Simulation summary

According to MVS, the point defect Hf$_{Al}$ (6-fold site) in Al$_{3}$Pt$_{2}$ (P$\bar{3}$m1) (1/18 substitution) has a density of states within about 0.4 eV of the Fermi energy of 0.213 states/eV per atom.
At the rVV10 level, a neutral S vacancy (next to 1 Cr and 2 Ta) in Ta2CrS6 (C2/m) (36-atom cell) shows a density of states within about 0.4 eV of the Fermi energy of 0.283 states/eV per atom, an electron spin polarization in an energy window around E$_{F}$ of -33.99 %, a cell spin magnetic moment of 8.046 Bohr magnetons and a largest atomic spin magnetic moment of 2.487 Bohr magnetons.